Simulation summary

(0001)-oriented crystalline SiO₂ (α-quartz) with 9.7 geminal surface hydroxyls per nm², intact adsorbed SiH2, adsorbed at a surface density of 0.70 × 10¹⁴ per cm² by r²SCAN on r²SCAN+rVV10 geometries → adsorption-induced vacuum level shift ΔE_vac (relative to the surface without adsorbate) 0.27 eV